Simulation summary

Calculations on the etch step (*N)3Si(NH2) + HF(g) + NH3(g) → (*N)2SiF(NH2) + *NH + NH3(g) (HF breaking the Si-N back bond, with NH3 as the proton's relay) on NH2/NH-terminated β-Si3N4(10-10) (4.5 NH2/nm², 4.5 NH/nm²) (1.32 nm² surface cell) with HSE06-D3(BJ)//r²SCAN+rVV10 (remark: not checked against measurements) yield an E(slab with both reactants co-adsorbed) − E(slab) − ΣE(isolated molecules) of -1.42 eV, an energy of the separated products relative to the separated reactants of -0.39 eV and a ΔE_rxn (separated reactants → separated products, best site found) of -0.63 eV.
With r²SCAN+rVV10, we obtain for the etch step (*O)3Si(OH) + HF(g) + NH3(g) → (*O)3SiF + H2O(g) + NH3(g) (HF replacing OH, with NH3 as the proton's relay) on amorphous SiO2 with 4.1 OH per nm² (at a site where one Si atom starts bonded to O at 1.60, O at 1.63, O at 1.64, O at 1.64 Å, 1.45 nm² cell) (remark: not checked against measurements; a proton is already shared or passed in the adsorbed state; one patch of a glass that a learned potential made; one site of one small amorphous model; the surface is metastable, as it has a lower form) an initial-state coadsorption energy E_coads for both molecules (negative values indicate binding) of -1.83 eV.